Au2PdZn6(100) surface [C2/m, no. 12], 16.7 Å film | r2SCAN+SOC (remark: doubtful: it includes the strain energy of another functional's geometry) | E_surf: 1.26 J m-2
BaCa3Pd [I4mm, no. 107], neutral Ca antisite on the Ba site (Ca(Ba)), 25-atom cell, from the pure elements | r²SCAN | energy of formation: -0.03 eV